At the DFT (r2SCAN) level, Ag2Ga3 (P-3m1, trigonal) shows a colour CIELAB (L*) of 91, a colour CIELAB (a*) of -2, a colour CIELAB (b*) of 1 and a colour CIELAB (C*) of 2. According to DFT (r2SCAN), HfCoNiPt (Pmmm) has a colour CIELAB (L*) of 82, a colour CIELAB (a*) of -2, a colour CIELAB (b*) of 1 and a colour CIELAB (C*) of 2. According to DFT (r2SCAN), PtSnSb (P2/m, monoclinic) has a colour CIELAB (L*) of 77, a colour CIELAB (a*) of -2, a colour CIELAB (b*) of -3 and a colour CIELAB (C*) of 4. According to DFT (r2SCAN), Hf2ZrCo (P4/mmm, tetragonal) has a colour CIELAB (L*) of 78, a colour CIELAB (a*) of 0.00, a colour CIELAB (b*) of 4 and a colour CIELAB (C*) of 4.